Computed values

1. W thermal ALD on W(110) with WO2Cl2 as the precursor and Zn(C2H5)2 as the co-reactant, doses: 10 Pa for 2 s then 100 Pa for 10 s, with 5 s purges: a mean-field microkinetic model on RPBE//rev-vdW-DF2 (worse than guessing on published processes) (remark: this model missed its lab check; saturation is unsure, as dense layers rebuild the surface; no growth of W, with solid WC favoured; that may be false, as this functional puts deposition too far uphill) net W atom uptake per ALD cycle at 100 °C 0.00 atoms/nm², net W atom uptake per ALD cycle at 200 °C 0.00 atoms/nm²